[HSE06 hybrid DFT] BaCdPF in P4/nmm: computed E_g = 1.87 eV
[an optimally tuned hybrid with spin-orbit coupling] α-HfSrSe3: computed E_g = 1.23 eV
[r2SCAN meta-GGA] NbPt3Si in P4/nmm: computed E_g = 0.00 eV
[r2SCAN meta-GGA] BaYCuO3 in Cmce: computed E_g = 2.94 eV
[r2SCAN+rVV10] ZnAg4S3 in Cc, #9: computed E_g = 0.72 eV
[r2SCAN meta-GGA] PtMn3Sb2 in P-4m2, #115: computed E_g = 0.00 eV
[r2SCAN meta-GGA] V2LiC21S4 in P1, #1: computed E_g = 0.00 eV
[r2SCAN meta-GGA] CoNaAs in P4/nmm, #129: computed E_g = 0.00 eV
[r2SCAN+rVV10] Cr2Ni2Se5 in C2/c, #15: computed E_g = 0.23 eV
[r2SCAN meta-GGA] SrCaMoO5 in P21: computed E_g = 2.86 eV
[r2SCAN meta-GGA] Ta3Fe6ZnGeSb in Imm2: computed E_g = 0.00 eV
[HSE06 hybrid DFT] Rh2Se3 in R-3, #148: computed E_g = 0.00 eV